Calculated properties

Compound  Symmetry  System  Functional  Remark  Result
AlNiZr(10-10) slab  P-62m  film thickness 11.9 Å  DFT-r2SCAN  -  electronic DOS in a window of about ±0.2 eV centered on the Fermi energy 0.632 states/eV per atom
D019 Co₃Nb  -  -  DFT-PBEsol  -  electronic DOS in a window of about ±0.2 eV centered on the Fermi energy 0.972 states/eV per atom
CuIr  P4/mmm  -  DFT-PBEsol  -  electronic DOS in a window of about ±0.2 eV centered on the Fermi energy 1.502 states/eV per atom; mean Fermi velocity ⟨vF⟩ 3.485 10⁵ m/s
Al₆NiPt₃(11-20) slab  P3m1  film thickness 6.2 Å  DFT-PBE  doubtful  electronic DOS in a window of about ±0.2 eV centered on the Fermi energy 0.443 states/eV per atom
Zr2GaSb  Amm2  (010) surface, 5.8 Å film  DFT-PBEsol  -  electronic DOS in a window of about ±0.2 eV centered on the Fermi energy 0.963 states/eV per atom
rock-salt scandium phosphide(001) slab  Fm-3m  film thickness 10.5 Å  PW91  -  electronic DOS in a window of about ±0.2 eV centered on the Fermi energy 0.126 states/eV per atom
MoSi₆W₂(100) slab  C2/m  film thickness 3.9 Å  WC  -  electronic DOS in a window of about ±0.2 eV centered on the Fermi energy 0.844 states/eV per atom
Mo₂Si₆W  -  (001) film, ~10 Å slab cut parallel to {100} of the tetragonal parent structure, with Nb occupying the outermost Mo sites  DFT-PBE  -  electronic DOS in a window of about ±0.2 eV centered on the Fermi energy 0.447 states/eV per atom
NbRu₂Ti  -  (110) film, ~9 Å thick, outermost Ru replaced by Pt  DFT-PBE  doubtful  electronic DOS in a window of about ±0.2 eV centered on the Fermi energy 0.843 states/eV per atom
ReSi₄V  C2/m  -  DFT-PBEsol  -  electronic DOS in a window of about ±0.2 eV centered on the Fermi energy 0.159 states/eV per atom
tungsten (W)  -  (110) film, ~11 Å thick, outermost W replaced by Ti  DFT-PBE  -  electronic DOS in a window of about ±0.2 eV centered on the Fermi energy 1.283 states/eV per atom; maximum local spin moment 0.000 Bohr magnetons
ZnGeAs2  R3m  -  PBE+D3(BJ)  -  electronic DOS in a window of about ±0.2 eV centered on the Fermi energy 0.154 states/eV per atom; mean Fermi velocity ⟨vF⟩ 4.777 10⁵ m/s
RhSn  P213  (001) surface, 7.6 Å film  DFT-r2SCAN  -  electronic DOS in a window of about ±0.2 eV centered on the Fermi energy 0.563 states/eV per atom
CoCuSi2  Pmn21  -  rSCAN  -  electronic DOS in a window of about ±0.2 eV centered on the Fermi energy 0.374 states/eV per atom
LiMg₂Pt  Fm-3m  -  DFT-PBE  -  electronic DOS in a window of about ±0.2 eV centered on the Fermi energy 0.363 states/eV per atom; mean Fermi velocity ⟨vF⟩ 8.315 10⁵ m/s
vanadium nitride (VN)  F-43m  -  DFT-PBE  -  electronic DOS in a window of about ±0.2 eV centered on the Fermi energy 1.027 states/eV per atom; mean Fermi velocity ⟨vF⟩ 2.339 10⁵ m/s
WC-type NbN  P-6m2  (11-20) surface, 8.8 Å film  DFT-r2SCAN  -  electronic DOS in a window of about ±0.2 eV centered on the Fermi energy 0.512 states/eV per atom
C₂MoV(10-10) slab  R-3m  film thickness 3.5 Å  DFT-PBEsol  -  electronic DOS in a window of about ±0.2 eV centered on the Fermi energy 0.771 states/eV per atom
rock-salt zirconium carbide(110) slab  -  film thickness 8.3 Å  PW91  -  electronic DOS in a window of about ±0.2 eV centered on the Fermi energy 0.458 states/eV per atom
CrIP  R3m  sheet, 2-layer slab  DFT (LDA)  -  electronic DOS in a window of about ±0.2 eV centered on the Fermi energy 0.607 states/eV per atom; electron spin polarization in an energy window around EF 97.60 %; maximum local spin moment 2.699 Bohr magnetons
indium phosphide (InP)  -  (001) film, ~14 Å thick, outermost In replaced by Ga  DFT-PBE  doubtful  electronic DOS in a window of about ±0.2 eV centered on the Fermi energy 0.554 states/eV per atom
iron selenide (FeSe)  P4/nmm  sheet, 4-layer slab  DFT (LDA)  doubtful  electronic DOS in a window of about ±0.2 eV centered on the Fermi energy 0.747 states/eV per atom
triiron aluminide (Fe₃Al)  -  (110) film, ~8 Å thick, outermost Fe replaced by Ru  DFT-PBEsol  -  electronic DOS in a window of about ±0.2 eV centered on the Fermi energy 1.071 states/eV per atom; electron spin polarization in an energy window around EF -11.57 %; maximum local spin moment 2.322 Bohr magnetons
ordered MnSe₀.₅Te₀.₅  P4mm  sheet, 2-layer slab  DFT (LDA)  -  electronic DOS in a window of about ±0.2 eV centered on the Fermi energy 0.652 states/eV per atom; electron spin polarization in an energy window around EF 47.34 %; maximum local spin moment 1.583 Bohr magnetons
HfTiSi4  Amm2  -  RPBE  -  electronic DOS in a window of about ±0.2 eV centered on the Fermi energy 0.235 states/eV per atom
rhombohedral bismuth(0001) slab  R-3m  film thickness 11.6 Å  PBE+D3(BJ)  doubtful  electronic DOS in a window of about ±0.2 eV centered on the Fermi energy 0.099 states/eV per atom
simple cubic Ge  Pm-3m  -  RPBE  -  electronic DOS in a window of about ±0.2 eV centered on the Fermi energy 0.479 states/eV per atom; mean Fermi velocity ⟨vF⟩ 14.20 10⁵ m/s
N₃NbTa₂(10-10) slab  P-62m  film thickness 4.5 Å  DFT-PBEsol  -  electronic DOS in a window of about ±0.2 eV centered on the Fermi energy 0.970 states/eV per atom
Nb2AsP  Imm2  (010) surface, 6.8 Å film  DFT (LDA)  -  electronic DOS in a window of about ±0.2 eV centered on the Fermi energy 0.587 states/eV per atom
S₂Se₂TaTi  C2/m  sheet, 2-layer slab  PBE+D3(BJ)  -  electronic DOS in a window of about ±0.2 eV centered on the Fermi energy 0.444 states/eV per atom
GeSiW  I4mm  -  DFT-PBE  -  electronic DOS in a window of about ±0.2 eV centered on the Fermi energy 0.167 states/eV per atom; mean Fermi velocity ⟨vF⟩ 4.929 10⁵ m/s
HfMo₂Si₆(001) slab  C222  film thickness 6.5 Å  DFT-PBEsol  -  electronic DOS in a window of about ±0.2 eV centered on the Fermi energy 0.528 states/eV per atom